Simulation summary

Within r2SCAN on r2SCAN+rVV10 geometries, a surface O atom (bonded to 2 Zr, and to Al of the adsorbate; level with the adsorbate-free surface's top heavy atom) beside intact adsorbed AlCl3 on bare monoclinic-phase ZrO2 (-111) substrate (adsorbed at an areal density of 0.75/nm²) (remark: at best metastable, as a reacted form is lower) is found to have a Bader charge of O (ground state) of -1.46 e and a Bader charge of O (with the core hole, counting its charge) of -0.87 e.
A surface O atom (bonded to 3 Al, and to Si of the adsorbate; 2.7 Å below the adsorbate-free surface's top heavy atom; one of 3 alike) beside the adsorbed product of the step O-H* + SiH3(NiPr2) → O-SiH3* + HNiPr2 on chlorinated α-Al2O3(0001) surface holding 5.1 bridging OH and 5.1 terminal Cl per nm² (adsorbed at an areal density of 0.73/nm²) was studied in r2SCAN on r2SCAN+rVV10 geometries (remark: the product may have lower forms), where its Bader charge of O (ground state) equals -1.69 e, its Bader charge of O (with the core hole, counting its charge) equals -0.99 e and its range of the initial-state O 1s shifts over the like atoms (highest less lowest) equals 0.18 eV.
A surface O atom (bonded to 2 Hf, and to Ta of the adsorbate; 0.1 Å above the adsorbate-free surface's top heavy atom) beside reacted TaF5 (split into F4Ta (on Hf and O) and F (on Hf)) on bare monoclinic-phase HfO2 (-111) substrate (adsorbed at an areal density of 0.76/nm²) was studied in r2SCAN on r2SCAN+rVV10 geometries (remark: other products may be lower), where its Bader charge of O (ground state) equals -1.21 e and its Bader charge of O (with the core hole, counting its charge) equals -0.74 e.
A surface O atom (bonded to Si, and to Fe of the adsorbate; 0.3 Å below the adsorbate-free surface's top heavy atom) beside the adsorbed product of the step O-Fe(C5H5)* + H2O → O-Fe(OH)* + CpH (earlier: FeCp2 binds at O-H and loses Cp as CpH) on α-cristobalite SiO2(101) with 4.9 Q³ silanols/nm² (adsorbed at an areal density of 0.61/nm²) was studied in r2SCAN on r2SCAN+rVV10 geometries (remark: the product may have lower forms), where its Bader charge of O (ground state) equals -1.48 e.
Within r2SCAN on r2SCAN+rVV10 geometries, a surface O atom (bonded to H and 2 La, and to Al of the adsorbate; donating an H bond to O; 0.1 Å above the adsorbate-free surface's top heavy atom) beside the adsorbed product of the step O-H* + AlMe2(OiPr) → O-AlMe(OiPr)* + CH4 on hydroxyl-terminated hexagonal La2O3(0001) with a surface OH density of 10.0 nm⁻² (adsorbed at an areal density of 0.83/nm²) (remark: one of several forms of this termination; the surface is metastable, as it has a lower form; the product may have lower forms) is found to have a Bader charge of O (ground state) of -1.49 e.